DFT results

At the rev-vdW-DF2 level, CHCCH(a) → CHC(a) + CH(a) on the rhodium (111) surface shows a d(C–C) at the saddle point for the bond being cleaved of 1.89 Å, an imaginary frequency of the transition state (magnitude, rigid slab) of 235 cm^-1, a q_ads(TS), net Bader charge of -0.68 e and a zero-point energy correction to the forward activation energy of -0.08 eV.

At the rev-vdW-DF2 level, the reaction CF2CO* → CF2* + CO* on Ir(211) shows a d(C–C) at the saddle point for the bond being cleaved of 1.80 Å, an imaginary frequency of the transition state (magnitude, rigid slab) of 520 cm^-1, a q_ads(TS), net Bader charge of -0.34 e and a zero-point energy correction to the forward activation energy of -0.06 eV.

At the rev-vdW-DF2 level, C2H2* → 2 CH* on Ru(10-11) shows a d(C–C) at the saddle point for the bond being cleaved of 1.82 Å, an imaginary frequency of the transition state (magnitude, rigid slab) of 365 cm^-1, a q_ads(TS), net Bader charge of -0.85 e and a zero-point energy correction to the forward activation energy of -0.06 eV.

According to rev-vdW-DF2, CHC* → CH* + C* on Si-terminated tetragonal MoSi2(112) (remark: a much lower path may exist) has a d(C–C) at the saddle point for the bond being cleaved of 1.85 Å, an imaginary frequency of the transition state (magnitude, rigid slab) of 368 cm^-1, a q_ads(TS), net Bader charge of -2.94 e and a zero-point energy correction to the forward activation energy of -0.08 eV.

At the rev-vdW-DF2 level, the reaction CHCHCHCC* → CHCHCH* + C2* on Si-terminated CoSi2(111) precovered with 16.1 Si per nm² (1.12 nm² cell) (remark: the surface itself rearranges) shows a d(C–C) at the saddle point for the bond being cleaved of 2.20 Å, an imaginary frequency of the transition state (magnitude, rigid slab) of 393 cm^-1, a q_ads(TS), net Bader charge of -3.60 e and a zero-point energy correction to the forward activation energy of -0.09 eV.

At the rev-vdW-DF2 level, CCCH2CHO(a) → CH2CHO(a) + C2(a) on the tungsten (110) surface shows a d(C–C) at the saddle point for the bond being cleaved of 2.04 Å, an imaginary frequency of the transition state (magnitude, rigid slab) of 289 cm^-1, a q_ads(TS), net Bader charge of -2.28 e and a zero-point energy correction to the forward activation energy of -0.08 eV.

According to rev-vdW-DF2, ring-opening of surface-bound cyclo[C(CCH2)CCCHCH] into CH2CC(C)CHCHC* on the nickel/silicon-terminated (111) facet of NiSi (remark: the surface itself rearranges; the barrier may be too low, as DFT didn't follow the whole path; a much lower path may exist) has a d(C–C) at the saddle point for the bond being cleaved of 2.04 Å, an imaginary frequency of the transition state (magnitude, rigid slab) of 152 cm^-1, a q_ads(TS), net Bader charge of -3.40 e and a zero-point energy correction to the forward activation energy of -0.07 eV.

At the rev-vdW-DF2 level, the surface step CH2C(C)CH(ads) → CH2CC(ads) + CH(ads) on CsCl-structured RuSi(110) with mixed Ru/Si termination shows a d(C–C) at the saddle point for the bond being cleaved of 1.93 Å, an imaginary frequency of the transition state (magnitude, rigid slab) of 442 cm^-1, a q_ads(TS), net Bader charge of -2.00 e and a zero-point energy correction to the forward activation energy of -0.11 eV.

According to rev-vdW-DF2, the reaction CCCC* → CCC* + C* on Al-terminated γ-TiAl(110) (remark: the surface itself rearranges) has a d(C–C) at the saddle point for the bond being cleaved of 1.97 Å, an imaginary frequency of the transition state (magnitude, rigid slab) of 145 cm^-1, a q_ads(TS), net Bader charge of -5.63 e and a zero-point energy correction to the forward activation energy of -0.07 eV.

According to rev-vdW-DF2, the reaction CHCHCC* → CHCHC* + C* on Mo/N-terminated β-Mo2N(001) (remark: a much lower path may exist) has a d(C–C) at the saddle point for the bond being cleaved of 1.86 Å, an imaginary frequency of the transition state (magnitude, rigid slab) of 160 cm^-1, a q_ads(TS), net Bader charge of -1.66 e and a zero-point energy correction to the forward activation energy of -0.03 eV.

According to rev-vdW-DF2, the surface reaction CH3C_ads → CH3_ads + C_ads at the Al/Ir-terminated (110) surface of IrAl has a d(C–C) at the saddle point for the bond being cleaved of 2.21 Å, an imaginary frequency of the transition state (magnitude, rigid slab) of 281 cm^-1, a q_ads(TS), net Bader charge of -1.07 e and a zero-point energy correction to the forward activation energy of -0.08 eV.

According to rev-vdW-DF2, the surface reaction CCN_ads → CN_ads + C_ads at the Al/Rh-terminated (110) surface of RhAl (remark: the surface itself rearranges; a lower path, on which other bonds change too, may exist) has a d(C–C) at the saddle point for the bond being cleaved of 1.99 Å, an imaginary frequency of the transition state (magnitude, rigid slab) of 253 cm^-1, a q_ads(TS), net Bader charge of -1.27 e and a zero-point energy correction to the forward activation energy of -0.06 eV.

According to rev-vdW-DF2, CHCHCHCCH* → CHCHCH* + CHC* on Al-terminated RuAl(100) has a d(C–C) at the saddle point for the bond being cleaved of 2.29 Å, an imaginary frequency of the transition state (magnitude, rigid slab) of 266 cm^-1, a q_ads(TS), net Bader charge of -3.32 e and a zero-point energy correction to the forward activation energy of -0.09 eV.

According to rev-vdW-DF2, CH3CH(CH2)NCHCNC(CH2)CH2* → CH3CH(CH2)NCHCNCCH2* + CH2* on Ni-terminated δ-Ni2Si(100) (lattice parameters b < a < c) has a d(C–C) at the saddle point for the bond being cleaved of 2.13 Å, an imaginary frequency of the transition state (magnitude, rigid slab) of 228 cm^-1, a q_ads(TS), net Bader charge of -2.52 e and a zero-point energy correction to the forward activation energy of -0.07 eV.

According to rev-vdW-DF2, C2H4* → 2 CH2* on Si-terminated NbSi2(10-12) has a d(C–C) at the saddle point for the bond being cleaved of 2.04 Å, an imaginary frequency of the transition state (magnitude, rigid slab) of 414 cm^-1, a q_ads(TS), net Bader charge of -1.56 e and a zero-point energy correction to the forward activation energy of -0.10 eV.

According to rev-vdW-DF2, C2 dissociation (C2* → 2 C*) over Mo(110) has a d(C–C) at the saddle point for the bond being cleaved of 2.06 Å, an imaginary frequency of the transition state (magnitude, rigid slab) of 411 cm^-1, a q_ads(TS), net Bader charge of -1.80 e and a zero-point energy correction to the forward activation energy of -0.08 eV.